Computed values

Calculations on Cu substituting for Al at the coincidence interface of RuAl(110) with O-terminated α-quartz SiO2(0001) (one solute atom per 1.26 nm², matched at 10:6 surface cells, rotated by 0°, SiO2 strained by 1.1% and -1%) with r2SCAN (remark: this method missed its lab check; an idealized interface, with no sites tried inside the SiO2; the partner has distorted; may not be fully relaxed; the host has moments that may be an artifact; the interface was relaxed in a higher electronic state; the conductor would break within itself first; the fracture surfaces are metastable; the bare oxygen-rich face may have a lower form) yield a change in ideal work of separation per segregant atom, Rice-Wang thermodynamic model, segregant on the RuAl fracture surface (negative if embrittling) of -0.61 eV and an areal change in work of separation caused by the solute (negative if embrittling), solute on the RuAl fracture surface of -0.08 J/m².
Calculations on F at the Σ13 symmetric tilt grain boundary of fcc Cu with boundary plane (431) and tilt axis [-111] (area per solute atom of 0.98 nm²) with r2SCAN (remark: only its sign was checked against measurements) yield a Rice-Wang ΔW_sep per solute, no solute migration to a better surface site after cleavage (< 0 embrittling) of -1.37 eV and a segregation-induced change in ideal work of fracture per unit area, solute staying at its as-cleaved site of -0.22 J/m².